Calculated properties

| Compound | System | Theory | Remark | Quadrupole coupling C_Q of ¹⁷O [MHz] | Field-gradient asymmetry η |
|---|---|---|---|---|---|
| low-density amorphous InGaZnO4 (5.53 g/cm³) | O atom (bonded to 1 In, 1 Ga and 1 Zn; 3.52 Å from the defect) at interstitial H (charge +1; as a hydroxyl; nearest metals Zn at 2.5 Å, Zn at 2.5 Å, In at 2.8 Å, Zn at 3.4 Å and In at 3.5 Å) | r²SCAN | such values missed their lab check; a learned potential made the glass | 5.77 | 0.40 |